Simulation summary

DFT (PBE) run on CeCo2B2N [I4/mmm] finished: volume = 11 Å3/atom
DFT (r2SCAN) run on CaUN2 [R-3m] finished: volume = 15 Å3/atom
hybrid DFT (HSE06) run on PdF3 [R-3] finished: calculated VBM–CBM gap = 2.3 eV
DFT (PBEsol) run on LiCoSi [P4/nmm] finished: mass density = 3.78 g/cm3, Fermi-level density of states = 0.26 per eV per atom
DFT (r2SCAN) run on Ca4Mg7N8 [P3m1] finished: mass density = 3.00 g/cm3, E_hull (compound itself excluded from the hull) = 57 meV per atom, cohesive energy = 3.98 eV/atom
DFT (r2SCAN) run on LiAl(CN2)2 [Pbcn] finished: mass density = 2.39 g/cm3, E_hull (compound itself excluded from the hull) = -3 meV per atom, cohesive energy = 5.60 eV/atom
DFT (r2SCAN) run on Mn3P4 [C2/m] finished: magnetic moment = 0.0 Bohr magnetons per atom
DFT (r2SCAN) run on lead diselenide (PbSe2) [I4/mcm] finished: mass density = 7.41 g/cm3, E_hull (compound itself excluded from the hull) = 43 meV per atom, cohesive energy = 3.03 eV/atom
DD-RSH-CAM with spin-orbit coupling run on chalcopyrite lithium gallium telluride finished: calculated smallest vertical gap relative to the band gap Eg, both from DD-RSH-CAM = 0.11 eV
DFT (PBE) run on PrScSi [I4/mmm] finished: incompressibility = 67 GPa
r²SCAN+U+rVV10 run on VMoCl6 [P-62m] finished: mass density = 3.02 g/cm3, E_hull (compound itself excluded from the hull) = 45 meV per atom
DFT (r2SCAN) run on Cs2AgPbF6 [Fm-3m] finished: E_form = -2.4 eV/atom
DFT (r2SCAN) run on Rb3Ir4Te8 [P2/m] finished: calculated VBM–CBM gap = 0.0 eV
r²SCAN+U run on LiNiFeO3 [C2] finished: maximum local magnetic moment = 3.96 μB, saturation magnetization = 0.00 T, energy by which FM order is favored over the best competing order = -102 meV per magnetic atom
DFT (r2SCAN) run on Ba2Pd2Ge [Fdd2] finished: mass density = 7.08 g/cm3, E_hull (compound itself excluded from the hull) = 19 meV per atom, cohesive energy = 3.94 eV/atom, Fermi-level density of states = 0.07 per eV per atom
r²SCAN+rVV10 run on LaPdSb [F-43m] finished: E_form = -1.2 eV/atom